Simulation summary

With revM11, we obtain for As1 La2 Nb1 O8 in #119 a theoretical min. direct gap of 11.75 eV.
Calculations on Os1 V5 in #65 with HSE03+SOC yield a DOS within ~0.2 eV of EF of 0.803 states/eV per atom.
With revTPSS, we obtain for S5 Sn4 Sr2 Te1 in #5 an electron effective mass of 0.48 m0.
With DFT-PBEsol, we obtain for As1 Ga1 P1 Sb1 in #160 a DOS within ~0.2 eV of EF of 0.186 states/eV per atom.
With DFT-r2SCAN, we obtain for Ag1 Au5 in #65 (-0.5% uniaxial strain along [010]) a theoretical energy gap of 0.00 eV.
Calculations on Hg1 S1 Te4 Zn4 in #160 (+1% uniaxial strain along [1-100], other dimensions held) with DFT-r2SCAN yield an E_strain of 0.698 meV/atom and a uniaxial stress (tension positive) of 0.784 GPa.
Calculations on LiRuBr6 in R-3 with PBEsol+DMFT (remark: not the ground state) yield a maximum PM-phase persistent d-shell moment of 2.337 μB and a maximum instantaneous local moment of a d shell of 2.684 μB.
Calculations on C1 Li1 Lu1 in #216 with PET-OMAD-S+D3(BJ) (machine-learned potential) yield a ΔHf of -0.16 eV atom⁻¹.
With DFT-PBEsol, we obtain for CaAgSb in P63mc (remark: doubtful: the gap is so narrow that the bands may be crossed or inverted) a theoretical min. direct gap of 0.507 eV.
With DFT-r2SCAN, we obtain for Fe1 Ga2 Si1 in #194 (-2.4% biaxial strain in the (0001) plane) a lattice parameter along the a axis of 3.879 Å, a c-axis lattice parameter of 7.979 Å, a density of 7.136 g/cm^3, a mean nearest-neighbor separation of 2.406 Å, a shortest Fe nearest-neighbour distance of 2.239 Å and a longest Fe–X distance (X = first-shell neighbor) of 2.628 Å.
With PET-OMAD-S (machine-learned potential), we obtain for RuCuAl2 in Fm-3m (remark: without LO-TO splitting) a highest phonon wavenumber at q = 0 (without LO–TO splitting) of 320 1/cm.
With DFT-PBEsol, we obtain for Ca2 H4 Pd1 in #139 a reciprocal of the direction-averaged inverse hole effective mass of 0.886 m0, a polycrystalline shear modulus in the Voigt-Reuss-Hill approximation of 32.21 GPa, a VRH Young's modulus of 80.18 GPa, an elastic stiffness c11 of 105.8 GPa and an elastic stiffness c12 of 21.02 GPa.
Calculations on Nb2WTiC4 in P3m1 with PET-OMat-S (machine-learned potential) (remark: doubtful: the cell is unstable against strain in DFT) yield a bulk modulus B0 of 274 GPa.
Calculations on Ca1 Ir1 Ni1 Si2 in #119 with DFT-HSE06 (remark: without LO-TO splitting) yield a highest phonon wavenumber at q = 0 (without LO–TO splitting) of 407 1/cm.
With HISS, we obtain for CuC2N2Se2 in P-1 (on the lattice of CuC2N2S2) a magnetic moment of 0.14 μB/atom.
With MACE-MPA-0 (machine-learned potential), we obtain for Cu4 Hf1 Zr1 in #216 a polycrystalline shear modulus in the Voigt-Reuss-Hill approximation of 34.02 GPa, a VRH Young's modulus of 93.19 GPa, an elastic stiffness c11 of 164.8 GPa, an elastic stiffness c12 of 96.56 GPa, an elastic stiffness c44 of 33.94 GPa and a Poisson's ratio νH in the Hill approximation of 0.370.
Calculations on YScZnIn in F-43m with DFT-PBEsol yield a ΔHf of -0.43 eV atom⁻¹.
Calculations on Rb5KSOTe in P4mm with GW (G0W0 from HSE06) yield a theoretical energy gap of 2.20 eV.
With DFT-HSE06, we obtain for Ag1 La1 Pb1 in #186 a ΔHf of -0.64 eV atom⁻¹.
With DFT-PBEsol, we obtain for delafossite ScCuO₂ in #166 (remark: without LO-TO splitting) a highest phonon wavenumber at q = 0 (without LO–TO splitting) of 693 1/cm.
Calculations on Ga1 In2 N4 Y1 in #156 with MS0 yield an electron effective mass of 0.13 m0.
With PET-OMat-S (machine-learned potential), we obtain for Ga2AlIn2N5 in R3m (remark: without LO-TO splitting) a highest phonon wavenumber at q = 0 (without LO–TO splitting) of 753 1/cm.
With HISS, we obtain for MoN2F4 in P-1 (+0.8% uniaxial strain along [100]) a theoretical energy gap of 3.38 eV.
Calculations on V2Se5 in C2/c with HSE12s yield a largest atomic spin magnetic moment of 2.122 μB.
Calculations on F6 Fr3 Y1 in #87 with DFT-PBEsol yield a lowest zone-centre optic mode frequency (negative when imaginary) of -33.46 1/cm, an average electronic part of the relative permittivity of 2.419, a mean long-wavelength refractive index of 1.555 and a birefringence Δn (ne − no) of 0.017.
With DFT-PBEsol, we obtain for Ca1 P1 Pd1 in #194 an elastic stiffness c33 of 96.03 GPa, an elastic stiffness c44 of 32.65 GPa, a direction-averaged Drude plasma frequency of 5.200 eV, an unscreened plasma energy in the basal plane of 6.229 eV, an intraband plasma energy for polarisation parallel to the c axis of 1.877 eV and a ρ × λ (directional average) of 12.79 10⁻¹⁶ Ω m².
With DFT-HSE06, we obtain for Pb5 Se1 Te4 in #12 (+2% biaxial strain in the (010) plane) a theoretical min. direct gap of 1.109 eV, an E_strain of 6.696 meV/atom and a half-trace of the in-plane stress tensor (compression negative) of 1.559 GPa.
With DFT-r2SCAN, we obtain for CoCrO3 in R-3 (remark: doubtful) a ΔHf of -1.81 eV atom⁻¹.
Calculations on Al1 Ga3 P2 Sb2 in #160 (-1.2% uniaxial strain along [11-20]) with DFT-PBEsol (remark: without LO-TO splitting) yield a highest phonon wavenumber at q = 0 (without LO–TO splitting) of 428 1/cm.
Calculations on Al1 S6 W1 Y1 in #149 with DFT-PBEsol yield a lowest zone-centre optic mode frequency (negative when imaginary) of -68.14 1/cm.
Calculations on beta-LiAl in Fd-3m with r2SCAN+D3(BJ)-ATM yield a volume of 15.6 Å3/atom.
With DFT-r2SCAN, we obtain for In1 Sb1 Sn1 in #156 (-0.75% uniaxial strain along [0001]) (remark: doubtful) a ⟨vF⟩ of 8.635 10⁵ m/s.